Calculated properties

HSE06+D3(BJ) predicts that Te5S (P1) has a mean atomic volume of 30.0 A^3/atom.
DFT-LDA predicts that an isolated sheet of NbW4S5Se5 (remark: doubtful) has a work function of 5.78 eV.
PET-OMAD-S (machine-learned potential) gives the Cl_{C} defect in Lu3TlC (Pm-3m) (1 in every 8 substituted) a substitution energy E_sub of -0.38 eV.
HISS gives the (110) surface of Ba3ZnN2O (P4/mmm) (5.7 Å film) an EA of 1.16 eV.